Simulation summary

r²SCAN gives tetragonal Pt₃CeB (P4mm) a Bader volume averaged over Ce sites of 17.5 Å³, a Bader volume averaged over Pt sites of 19.2 Å³ and a Bader volume averaged over B sites of 6.9 Å³.
r²SCAN predicts that tetragonal Zn₄Ta₃ (I4/mmm) has a Bader volume averaged over Ta sites of 17.2 Å³ and a Bader volume averaged over Zn sites of 14.3 Å³.